Simulation summary

According to r²SCAN+rVV10, cubic TaN(100) covered by rhombohedral Al$_2$O$_3$(01$\bar{1}$2) (remark: this method missed its lab check) has a bulk static ε$_r$ of the film material along the surface normal of 9.78 and a bulk high-frequency dielectric constant of the film material along the film normal of 3.11.

According to HSE06 + SOC, the Ga$_{0.5}$Al$_{0.5}$N/Ga$_{0.875}$Al$_{0.125}$N heterojunction, strained to GaN (0001) has a conduction band offset ΔE$_c$ (positive if lower in the first layer) of -0.425 eV, a calculated E$_g$(first layer) of 4.121 eV and a calculated E$_g$(second layer) of 3.466 eV.

At the r2SCAN level, MoTi on amorphous HfO2 (remark: a learned potential made the glass; this method failed a lab check: effective work function on HfO₂) shows a Φ$_m$,eff of 3.686 eV.

According to r²SCAN+rVV10, M-NdNbO$_4$(22$\bar{1}$) covered by cubic CsH(111) has a work of separation (WoS) of 0.22 J m-2, a shortest distance across the interface of 2.93 angstrom and a potential step due to the interface dipole of -0.84 eV.

At the r²SCAN+rVV10 level, monoclinic ZrO$_2$(111) covered by tetragonal TiAl(110) shows a shortest distance across the interface of 1.90 angstrom and a potential step due to the interface dipole of 0.40 eV.

At the r2SCAN level, crystalline Hf$_3$MoN$_4$ on top of a-Al$_2$O$_3$, with 4.5 interfacial O atoms per nm² (remark: a learned potential made the glass; this method failed its lab check) shows a Φ$_m$,eff of 4.567 eV.

At the r²SCAN+rVV10 with HSE06 band edges level, a Pt(001) coating on SnO$_2$(101) (rutile type) shows a barrier height Φ$_{Bn}$ of 0.35 eV.

According to r²SCAN+rVV10 with HSE06 band edges, a NiAl(110) coating on ZrO$_2$(100) (polar orthorhombic hafnia structure) has a barrier height Φ$_{Bn}$ of 1.27 eV.